{"formula": "sigma-5 (310)[001] symmetric tilt grain boundary in fcc Cu with Rh impurity", "case": "one solute atom per 0.81 nm²", "xc": "r²SCAN", "remark": "this method missed its lab check", "segregation energy at the most stable site, relative to a substitutional site in bulk Cu (negative = favorable segregation) [eV]": -0.26}